First-principles data

Cu₂CdSnSe₃S in Cm by r²SCAN => theoretical density 5.50 g/cc, signed distance to the hull of all other phases (positive above) 13 meV/atom, crystal binding energy relative to isolated atoms 3.30 eV atom⁻¹
Sm₃ZnO in Cmcm by r²SCAN => heat of formation -1.39 eV atom⁻¹